1. CuYBaS$_{3}$ in Cmcm, for T = 300 K: r2SCAN lattice thermal conductivity within one 100 nm grain (a) 2.8 W/(m K), lattice thermal conductivity within one 100 nm grain (b) 1.1 W/(m K), lattice thermal conductivity within one 100 nm grain (c) 1.8 W/(m K)